DFT results

Crystal  Space group  Theory  Atomic volume at 300 K with phonon contributions (r2SCAN+U) [Å³ per atom]
CoLa8BaSi6O26  P3  r2SCAN+U, at 300 K with vibrations  13.98